Simulation summary

OCHNCHC(O)O* dissociation to OCHNCHCO* + O* at the (111) surface of copper; harmonic transition-state theory on optB88-vdW//rev-vdW-DF2 (remark: the same calculation in rev-vdW-DF2 missed its lab check on barriers); log10 kf(200 °C) in s⁻¹ 4.1; log10 kf(300 °C) in s⁻¹ 5.7; log10 kf(400 °C) in s⁻¹ 6.9; common logarithm of the rate constant of the back reaction in s⁻¹ per site, at 300 °C and unit coverages 11.1